Calculated properties

Task: estimate the HSE06 hybrid DFT result for Al<sub>5</sub>PAs<sub>4</sub> (#160).
Answer: ΔE<sub>f</sub> -0.6 eV/atom

Task: estimate the WC result for Cu2Si (Fm-3m).
Answer: DOS near E<sub>F</sub> (about ±0.2 eV) 0.369 states/eV per atom and ⟨v<sub>F</sub>⟩ 10.61 10⁵ m/s

Q: What does PET-MAD-S 1.6 (machine-learned potential) give for Y<sub>2</sub>Zn<sub>6</sub>Sn (#164)?
A: The second-order elastic constant C<sub>44</sub> is 34.53 GPa, the Poisson's ratio (Hill) is 0.340, the aggregate compressional wave velocity V<sub>P</sub> is 4.013 km/s, the S-wave velocity of the polycrystalline material is 1.978 km/s and the θ<sub>D</sub> from elastic constants is 249.6 K.

Task: estimate the r2SCAN meta-GGA result for Sc<sub>6</sub>CoNi<sub>3</sub>Zn<sub>2</sub> (#107).
Answer: incompressibility 104 GPa

Q: What does r2SCAN meta-GGA give for ZrIrNiSi<sub>2</sub> (#119) (using the ZrCoNiSi<sub>2</sub> cell parameters) (remark: without LO-TO splitting)?
A: The highest Γ-point phonon frequency is 626 cm-1.

Q: What does DFT (PBEsol) give for Hf<sub>3</sub>MoSi<sub>2</sub> (#65)?
A: The DOS near E<sub>F</sub> (about ±0.2 eV) is 0.663 states/eV per atom, the arithmetic mean of the Voigt and Reuss shear moduli is 66.06 GPa, the VRH-averaged elastic modulus E is 174.2 GPa, the Poisson's ratio (Hill) is 0.319, the aggregate compressional wave velocity V<sub>P</sub> is 4.714 km/s and the S-wave velocity of the polycrystalline material is 2.433 km/s.

Task: estimate the DFT (PBEsol) result for PdNi<sub>2</sub>Zn<sub>3</sub> (#123).
Answer: DOS near E<sub>F</sub> (about ±0.4 eV) 0.356 states/eV per atom

Q: What does r2SCAN meta-GGA give for TaZrMoP<sub>3</sub> (#146) (using the TaNbMoP<sub>3</sub> cell parameters)?
A: The mean distance to the closest neighbouring atom is 2.488 angstrom and the Zr-site bond length averaged over the 6 nearest neighbours is 2.533 angstrom.

Q: What does HSE06 hybrid DFT give for MgSnO<sub>3</sub> (magnesium metastannate) (#155)?
A: The calculated minimum direct energy gap is 4.200 eV.

Q: What does r2SCAN meta-GGA give for Zn<sub>5</sub>S<sub>3</sub>TeSe (#1)?
A: The atomic volume is 22 A^3/atom.

Q: What does r2SCAN meta-GGA give for RhSn<sub>2</sub> (#225) (-1% (001) biaxial strain) (remark: without LO-TO splitting)?
A: The highest Γ-point phonon frequency is 165 cm-1.

Task: estimate the revTPSS result for RhNiSi<sub>4</sub> (#166).
Answer: DOS near E<sub>F</sub> (about ±0.2 eV) 0.186 states/eV per atom

Q: What does r2SCAN meta-GGA give for LaBiO<sub>2</sub>S (#156) (remark: doubtful)?
A: The directionally averaged hole effective mass (harmonic mean) is 1.067 m_e.

Q: What does PET-OMat-S (machine-learned potential) give for CdZn<sub>6</sub>S<sub>7</sub> (#160) (remark: without LO-TO splitting)?
A: The highest Γ-point phonon frequency is 331 cm-1.

Q: What does r2SCAN meta-GGA give for LuInN2 (I41/amd)?
A: The conduction-band effective mass is 0.16 m_e.

Q: What does r2SCAN meta-GGA give for TiNiIn (P-62m)?
A: The DOS near E<sub>F</sub> (about ±0.4 eV) is 0.680 states/eV per atom and the highest zone-center phonon frequency of the computed cell is 252.7 cm-1.

Task: estimate the r2SCAN meta-GGA result for BaPdBiO<sub>6</sub> (#149).
Answer: ΔE<sub>f</sub> -1.2 eV/atom

Q: What does r2SCAN meta-GGA give for Zr<sub>4</sub>Mo<sub>4</sub>Al<sub>3</sub>Ga (#38)?
A: The atomic volume is 18 A^3/atom.

Q: What does optB88-vdW give for ZrAuAg2 (Pmm2)?
A: The DOS near E<sub>F</sub> (about ±0.2 eV) is 0.614 states/eV per atom and the ⟨v<sub>F</sub>⟩ is 4.400 10⁵ m/s.

Task: estimate the PET-OMAD-S (machine-learned potential) result for InGa2B2Sb5 (R3m).
Answer: incompressibility 58 GPa

Q: What does r2SCAN meta-GGA give for BeMg<sub>3</sub>S<sub>4</sub> (#121)?
A: The calculated minimum direct energy gap is 3.989 eV.

Task: estimate the rev-vdW-DF2 result for SnSe<sub>2</sub> (stannic selenide) (#227).
Answer: ΔE<sub>f</sub> -0.3 eV/atom
Experimentally, SnSe2 (P-3m1) has a formation enthalpy of -124.7 kJ/mol (298 K).

Q: What does DFT (PBEsol) give for TiN (titanium(III) nitride) (#194) (starting from the wurtzite structure)?
A: The ρ<sub>ab</sub> (phonon-limited, 300 K) is 23.25 uOhm cm, the phonon contribution to the c-axis resistivity at 300 K is 11.52 uOhm cm, the λ is 0.694 and the electron mean free path at 300 K is 5.448 nm.
In experiments on TiN (NaCl type, Fm-3m), the resistivity is 22 μΩ cm. In experiments on TiN (face-centred cubic, Fm-3m), the resistivity is 21.7 μΩ cm.

Task: estimate the PBEsol+DMFT result for MoWIrNi (#69).
Answer: calculated energy band gap 0.0 eV